formula  symmetry  method  energy above hull (E_hull) [meV per atom]  cohesive energy [eV atom⁻¹]  D_calc [g cm⁻³]
AlBaLaS4  P2_1/m  r2SCAN+rVV10  1  5.35  3.99